Simulation summary

| formula | symmetry | functional | result |
|---|---|---|---|
| TeSO₄ | Ima2, No. 46 | HSE06 | average volume per atom 15.5 Å^3/atom |
| Nb5Fe | Cmmm | MACE-MPA-0 (machine-learned potential) | G_H 42.64 GPa; aggregate Young's modulus Y (VRH) 119.2 GPa; Poisson's ratio (Voigt–Reuss–Hill average) 0.398; polycrystalline longitudinal elastic wave velocity v_l 5.456 km s⁻¹; shear sound speed (polycrystalline) 2.248 km s⁻¹; Debye temperature from elastic wave velocities 294.2 K |